First-principles data

At the r2SCAN level, MgZnO2, Pmc2₁ phase, with 6.25% of Zn replaced by Ge (1.3 × 10^21 cm^-3) (ordered alloy host, neutral dopants in a periodic supercell, lattice fixed at undoped r2SCAN values, Cs site, without spin-orbit coupling) (remark: not checked against measurements; another form is close in energy, and other methods may prefer it) shows a theoretical Ē_IB − E_VBM of the lowest in-gap impurity band of 0.17 eV, a theoretical minimum energy of the lowest impurity band in the band gap, measured from the valence band maximum of 0.07 eV, a theoretical top of the lowest impurity-state band in the gap above the valence band maximum of 0.23 eV, a lowest in-gap IB filling of 100 %, a Ge weight of the lowest impurity band in the band gap of 7 % and a weight on atoms neighboring Ge of the lowest impurity band in the band gap of 20 %.